| Compound | Space group | Case | Theory | Remark | Ionization energy [eV] |
|---|---|---|---|---|---|
| PbF$_{3}$ | - | (001)-oriented slab, about 9 Å thick, with Cl for the outermost F | HISS | - | 8.9 |
| BaZnP | - | (010)-oriented slab, about 12 Å thick (on the ordered crystal's own axes), with Cu for the outermost Zn | HSEsol | - | 3.0 |
| RbPtO6I | P312 | (11-20) surface, 7.8 Å film | r2SCAN | - | 6.3 |
| Al$_{2}$PAs(100) slab | Pmn2$_{1}$, No. 31 | 7.9 Å film | PBEsol+D3(BJ) | - | 5.6 |
| BaNiF$_{6}$(11$\bar{2}$0) slab | R$\bar{3}$m, No. 166 | 3.7 Å film | r²SCAN+rVV10 | - | 8.7 |
| RhBr3 | - | sheet | r²SCAN+D3(BJ)-ATM | - | 6.4 |
| Sr$_{2}$AlGeP(010) slab | P2$_{1}$/m, No. 11 | 16.9 Å film | PBEsol | - | 3.4 |
| Cd$_{2}$Zn$_{3}$SSe$_{4}$(100) slab | C2, No. 5 | 9.1 Å film | r2SCAN | - | 5.7 |
| InGaTe2 | P-3m1 | sheet, 1 layer | HISS | doubtful | 6.1 |
| SrCoAsO6 | P312 | (11-20) surface, 4.9 Å film | GAM | - | 6.8 |
| KScSe2 | R-3m | (11-20) surface, 5.9 Å film | HSE06 | - | 4.8 |
| MgHgS$_{2}$(11$\bar{2}$0) slab | R$\bar{3}$m, No. 166 | 5.9 Å film | HSE06 | - | 6.2 |
| Tl$_{2}$HSBr | - | (100)-oriented slab, about 12 Å thick (on the ordered crystal's own axes), with K for the outermost Tl | PBEsol | - | 4.7 |
| WMoSeTe3 | Pmn21 | sheet, 2 layers | LDA | doubtful | 5.3 |
| CaHgBr$_{2}$(11$\bar{2}$0) slab | R$\bar{3}$m, No. 166 | 14.5 Å film | rev-vdW-DF2 | doubtful: the result may owe much to the strain of another method's geometry | 4.8 |
| Bi$_{2}$Sb$_{3}$GaTe$_{9}$ | Cm, No. 8 | nanosheet, 2 layers | N12 | doubtful | 4.7 |